Computed values

1. HfAgZn14 (Amm2), neutral Ag-on-Zn antisite (next to 11 Zn), 32-atom cell: PBEsol mean outward shift of the defect site's first shell of neighbours 0.034 Å, largest shift of a host atom 0.195 Å
2. Cu$_2$Si (P$\bar{6}$2m, No. 189): PET-MAD-S 1.6 (machine-learned potential) lowest optical phonon at the zone centre (negative if imaginary) 88.76 cm⁻¹
3. BaCdOS (P6$_3$mc, No. 186), (11$\bar{2}$0) facet, film thickness 8.3 Å: PBEsol+D3 (remark: doubtful: it includes the strain energy of another functional's geometry) surface energy 0.8 J/m2
4. Nb$_8$S$_3$Se (I4mm, No. 107): HSE06+D3(BJ) density of states within about 0.4 eV of the Fermi level 0.401 states/eV per atom, energy of mixing from Nb2Se and Nb2S in the P4/nmm structure 6.400 meV/atom
5. Au$_3$Bi$_2$In (C2/m, No. 12), Zn-on-In substitution, substitution level 1/6: vdW-DF3-opt2 (remark: doubtful) density of states within about 0.4 eV of the Fermi level 0.329 states/eV per atom
6. MoSe$_8$Ti$_2$W (Imm2, No. 44), Cl-on-Se substitution (site 3 of 4), substitution level 1/16: r2SCAN density of states within about 0.4 eV of the Fermi level 0.344 states/eV per atom
7. Ag$_{21}$AlSn$_2$ (Immm, No. 71): PBEsol mean distance from Sn to its 12 nearest neighbours 2.912 Å
8. AlNiTh (P$\bar{6}$2m, No. 189), (10$\bar{1}$0) facet, film thickness 18.0 Å: PBEsol work function 3.0 eV
9. Rb2NbO3F (I4mm): HSE06 lattice constant a 3.985 Å, lattice constant c 14.72 Å, density 4.702 g/cm³, mean distance to the nearest neighbour 2.220 Å, shortest distance between two atoms 1.796 Å
10. BiSiTe$_3$ (R$\bar{3}$, No. 148), 2D sheet, 1L: rVV10 cleavage energy 0.4 J/m2
11. NRhTi$_2$ (R$\bar{3}$m, No. 166), (11$\bar{2}$0) facet, film thickness 7.3 Å: HSE06 (remark: doubtful: it includes the strain energy of another functional's geometry) surface energy 2.3 J/m2
12. MoW$_3$ (C2/m, No. 12), neutral Mo vacancy, Mo-rich case, periodic cell with 32 atoms: PBEsol defect formation energy 3.3 eV
13. η-N$_2$Ti$_3$, (11$\bar{2}$0) facet, film thickness 8.9 Å: r2SCAN work function 3.1 eV
14. Mg4ZnSTeSe3 (P1): SevenNet-l3i5 (machine-learned potential) transverse speed of sound in a polycrystal 2.175 km/s, elastic Debye temperature 243.0 K
15. Sb$_3$Ti$_2$Zn (P$\bar{4}$m2, No. 115), Au-on-Zn substitution, substitution level 1/4: HSE06 substitution energy 0.1 eV
16. Pt2AuAg3 (P-3m1): EAM (force field) bulk modulus 149 GPa
17. CHf$_2$N$_4$Ti$_3$ (I4mm, No. 107): rSCAN density of states within about 0.4 eV of the Fermi level 0.360 states/eV per atom
18. Zr2TaS5Te (Cm): r2SCAN+rVV10 energy of formation -1.5 eV/atom
19. PdNi2B (Cmcm): PBEsol volume 10 Å³/atom
20. CrIr$_5$ (Cmmm, No. 65), Mo-on-Cr substitution, substitution level 1/6: r2SCAN density of states within about 0.4 eV of the Fermi level 0.777 states/eV per atom, spin polarisation near the Fermi level 20.07 %, net spin moment of the cell 6.346 μB, largest spin moment on one atom 2.270 μB
21. Ca$_2$Ge$_2$NiRu (P$\bar{4}$m2, No. 115): r2SCAN lattice constant a 4.108 Å, lattice constant c 6.954 Å
22. Hf$_5$RhSb$_2$ (I4/mcm, No. 140), (101) facet, film thickness 9.8 Å: HSE06 (remark: doubtful: it includes the strain energy of another functional's geometry) surface energy 1.6 J/m2
23. BrRhTe (C2/m, No. 12), 2D sheet, 1L: TASK electron affinity 3.9 eV
24. C$_8$Ge$_4$SiSn$_3$ (Fmm2, No. 42): PET-OMat-S (machine-learned potential) bulk modulus 149 GPa
25. CoFeMnPd$_8$ (Cm, No. 8): PBEsol volume 14 Å³/atom
26. AlPdPt$_2$ (P4/mbm, No. 127): r2SCAN lattice constant a 5.369 Å, lattice constant c 4.106 Å
27. AlAs$_3$In$_4$P$_2$ (P1, No. 1), Sn-on-In substitution (site 2 of 4), substitution level 1/12: r2SCAN lattice constant a 4.204 Å, lattice constant b 5.956 Å, lattice constant c 11.16 Å, mean distance from the doped site to its 4 nearest neighbours 2.634 Å, change in volume per atom 1.157 %
28. D022 NbAl3 (I4/mmm): HSE06 density of states within about 0.4 eV of the Fermi level 0.119 states/eV per atom
29. Sc2Ni12P7 (P-6), neutral P-on-Sc antisite (15-fold site), 42-atom cell, from the pure elements: r2SCAN defect formation energy 5.0 eV
30. IrLaSn$_3$ (I4mm, No. 107), (100) facet, film thickness 7.1 Å: optB88-vdW calculated band gap 0.0 eV
31. Mn6Cu5AuGa6 (P-62m), middle pair: PBEsol lattice constant a 7.176 Å, lattice constant c 10.59 Å, shortest distance between the two Au atoms 4.143 Å
32. AsCrSe (Pca2$_1$, No. 29), neutral Se-on-Cr antisite defect, 24 atoms per supercell, pure elements as reference: HSE06 (remark: doubtful: it includes the strain energy of another functional's geometry) defect formation energy 3.4 eV